Ti3VO6 (Pm), +1% uniaxial strain along [010] by DFT (PBEsol) => longest O–X distance (X = first-shell neighbor) 2.145 Å, mean transverse strain ε_trans -0.241 %
TiWO4 (Cmmm), -0.5% equibiaxial strain in (100) by DFT (PBEsol) => longest O–X distance (X = first-shell neighbor) 2.007 Å, strain along the (100) plane normal 0.188 %
ordered Hf0.5Ti0.5O2 (P21), +2% [001] uniaxial strain by r2SCAN meta-GGA => longest O–X distance (X = first-shell neighbor) 2.248 Å, mean transverse strain ε_trans -0.398 %
magnesium titanate (C2/m), +4.5% equibiaxial strain in (001) by DFT (PBEsol) => longest O–X distance (X = first-shell neighbor) 2.596 Å, strain along the (001) plane normal -3.905 %
YLuSi2O7 (C2), at 1.5 GPa by DFT (PBEsol) => longest O–X distance (X = first-shell neighbor) 1.639 Å, volumetric change -1.016 %
ordered Si0.5Ge0.5O2 (Cmmm), +1.5% [001] uniaxial strain by DFT (PBE) => longest O–X distance (X = first-shell neighbor) 1.943 Å, mean transverse strain ε_trans -0.499 %
VP2O7 (P21/c), -2.4% equibiaxial strain in (001) by DFT (PBEsol) => longest O–X distance (X = first-shell neighbor) 1.604 Å, strain along the (001) plane normal 0.795 %
wolframite-type scandium tantalate (P2/c), +1.5% [001] uniaxial strain by r2SCAN meta-GGA => longest O–X distance (X = first-shell neighbor) 2.171 Å, mean transverse strain ε_trans -0.448 %
ordered W0.75Mo0.25O3 (Pmmm) by DFT (PBE) => longest O–X distance (X = first-shell neighbor) 1.915 Å
titanium dioxide(B) (C2/m), +0.8% equibiaxial strain in (001) by DFT (PBE) => longest O–X distance (X = first-shell neighbor) 2.156 Å, strain along the (001) plane normal -0.665 %
NbTaO5 (Pmc21) by DFT (PBEsol) => longest O–X distance (X = first-shell neighbor) 2.103 Å
γ-TeO2 (P212121), +1.5% biaxial strain in the (001) plane by DFT (PBE) => longest O–X distance (X = first-shell neighbor) 2.105 Å, strain along the (001) plane normal -0.693 %